First-principles data

| Crystal | Symmetry | Method | Result |
|---|---|---|---|
| Y5RuRh2 | Pbam | r2SCAN | states at the Fermi level per eV per atom of its element (Y 4d) 0.61; states at the Fermi level per eV per atom of its element (Ru 4d) 0.16; states at the Fermi level per eV per atom of its element (Rh 4d) 0.23 |
| LuCuIn | P-62m | r2SCAN | states at the Fermi level per eV per atom of its element (Lu 5d) 0.49; states at the Fermi level per eV per atom of its element (Lu 4f) 0.001; states at the Fermi level per eV per atom of its element (Cu 3d) 0.058; states at the Fermi level per eV per atom of its element (In 5s) 0.020; states at the Fermi level per eV per atom of its element (In 5p) 0.26 |
| LaNi2Cu | R3m | r2SCAN | states at the Fermi level per eV per atom of its element (La 5d) 0.67; states at the Fermi level per eV per atom of its element (La 4f) 0.051; states at the Fermi level per eV per atom of its element (Ni 3d) 0.74; states at the Fermi level per eV per atom of its element (Cu 3d) 0.098 |
| TiNb2Zn6 | P6/mmm | r2SCAN | states at the Fermi level per eV per atom of its element (Ti 3d) 1.32; states at the Fermi level per eV per atom of its element (Nb 4d) 0.91; states at the Fermi level per eV per atom of its element (Zn 3d) 0.018 |
| LaYScMg | F-43m | r2SCAN | states at the Fermi level per eV per atom of its element (La 5d) 1.35; states at the Fermi level per eV per atom of its element (La 4f) 0.18; states at the Fermi level per eV per atom of its element (Y 4d) 1.37; states at the Fermi level per eV per atom of its element (Sc 3d) 1.54 |
| Ta6Cr5Ru | Immm | r2SCAN | states at the Fermi level per eV per atom of its element (Ta 5d) 0.37; states at the Fermi level per eV per atom of its element (Cr 3d) 0.82; states at the Fermi level per eV per atom of its element (Ru 4d) 0.22 |
| CaCo2SiAs | I4mm | r2SCAN | states at the Fermi level per eV per atom of its element (Ca 3d) 0.26; states at the Fermi level per eV per atom of its element (Co 3d) 0.72; states at the Fermi level per eV per atom of its element (Si 3p) 0.20; states at the Fermi level per eV per atom of its element (As 4s) 0.019; states at the Fermi level per eV per atom of its element (As 4p) 0.27 |
| MgAu2ZnAl | P3m1 | r2SCAN | states at the Fermi level per eV per atom of its element (Au 5d) 0.048; states at the Fermi level per eV per atom of its element (Zn 3d) 0.006; states at the Fermi level per eV per atom of its element (Al 3p) 0.42 |
| La6AsS5 | C2/m | r2SCAN+rVV10 | states at the Fermi level per eV per atom of its element (La 5d) 0.69; states at the Fermi level per eV per atom of its element (La 4f) 0.16; states at the Fermi level per eV per atom of its element (As 4s) 0.001; states at the Fermi level per eV per atom of its element (As 4p) 0.10; states at the Fermi level per eV per atom of its element (S 3p) 0.055 |
| Mg4MnPt15 | P4/mmm | r2SCAN | states at the Fermi level per eV per atom of its element (Mn 3d) 0.27; states at the Fermi level per eV per atom of its element (Pt 5d) 0.86 |
| Nb2Ni3Ge | P6_3/mmc | r2SCAN | states at the Fermi level per eV per atom of its element (Nb 4d) 0.75; states at the Fermi level per eV per atom of its element (Ni 3d) 0.36; states at the Fermi level per eV per atom of its element (Ge 4s) 0.022; states at the Fermi level per eV per atom of its element (Ge 4p) 0.15 |
| Ti2RuCu | P4/mmm | r2SCAN | states at the Fermi level per eV per atom of its element (Ti 3d) 1.40; states at the Fermi level per eV per atom of its element (Ru 4d) 0.21; states at the Fermi level per eV per atom of its element (Cu 3d) 0.28 |
| Sr2La2MgRuO8 | P4/mmm | r2SCAN | states at the Fermi level per eV per atom of its element (Sr 4d) 0.026; states at the Fermi level per eV per atom of its element (La 5d) 0.006; states at the Fermi level per eV per atom of its element (La 4f) 0.003; states at the Fermi level per eV per atom of its element (Ru 4d) 0.98; states at the Fermi level per eV per atom of its element (O 2p) 0.055 |
| RhPtCu3 | C2/m | r2SCAN | states at the Fermi level per eV per atom of its element (Rh 4d) 1.56; states at the Fermi level per eV per atom of its element (Pt 5d) 0.57; states at the Fermi level per eV per atom of its element (Cu 3d) 0.16 |
| Hf2FeAg | P4/mmm | r2SCAN | states at the Fermi level per eV per atom of its element (Hf 5d) 0.81; states at the Fermi level per eV per atom of its element (Fe 3d) 0.48; states at the Fermi level per eV per atom of its element (Ag 4d) 0.089 |
| Y2Co3P4 | P-4m2 | r2SCAN | states at the Fermi level per eV per atom of its element (Y 4d) 0.32; states at the Fermi level per eV per atom of its element (Co 3d) 0.55; states at the Fermi level per eV per atom of its element (P 3p) 0.17 |
| Sc5RhGa4 | P4/mmm | r2SCAN | states at the Fermi level per eV per atom of its element (Sc 3d) 0.54; states at the Fermi level per eV per atom of its element (Rh 4d) 0.66; states at the Fermi level per eV per atom of its element (Ga 4s) 0.042; states at the Fermi level per eV per atom of its element (Ga 4p) 0.17 |
| Cu3SnSe3S | Cm | r2SCAN | states at the Fermi level per eV per atom of its element (Cu 3d) 0.54; states at the Fermi level per eV per atom of its element (Sn 5s) 0.013; states at the Fermi level per eV per atom of its element (Sn 5p) 0.049; states at the Fermi level per eV per atom of its element (Se 4p) 0.54; states at the Fermi level per eV per atom of its element (S 3p) 0.38 |
| BaAg2Al6 | P4/mmm | r2SCAN | states at the Fermi level per eV per atom of its element (Ba 5d) 0.43; states at the Fermi level per eV per atom of its element (Ag 4d) 0.053; states at the Fermi level per eV per atom of its element (Al 3p) 0.22 |
| Y2TaB6 | P6/mmm | r2SCAN | states at the Fermi level per eV per atom of its element (Y 4d) 0.40; states at the Fermi level per eV per atom of its element (Ta 5d) 0.36; states at the Fermi level per eV per atom of its element (B 2p) 0.094 |
| ordered Zr0.25Ti0.75 | Pmm2 | r2SCAN | states at the Fermi level per eV per atom of its element (Zr 4d) 0.62; states at the Fermi level per eV per atom of its element (Ti 3d) 0.85 |
| VAlAsO | P4/nmm | r2SCAN | states at the Fermi level per eV per atom of its element (V 3d) 1.09; states at the Fermi level per eV per atom of its element (Al 3p) 0.020; states at the Fermi level per eV per atom of its element (As 4s) 0.013; states at the Fermi level per eV per atom of its element (As 4p) 0.27; states at the Fermi level per eV per atom of its element (O 2p) 0.040 |
| Ca2Pd3GaGe4 | P-4m2 | r2SCAN | states at the Fermi level per eV per atom of its element (Ca 3d) 0.29; states at the Fermi level per eV per atom of its element (Pd 4d) 0.28; states at the Fermi level per eV per atom of its element (Ga 4s) 0.030; states at the Fermi level per eV per atom of its element (Ga 4p) 0.16; states at the Fermi level per eV per atom of its element (Ge 4s) 0.068; states at the Fermi level per eV per atom of its element (Ge 4p) 0.48 |
| BaCa5Mg6 | Cmmm | r2SCAN | states at the Fermi level per eV per atom of its element (Ba 5d) 1.45; states at the Fermi level per eV per atom of its element (Ca 3d) 0.81 |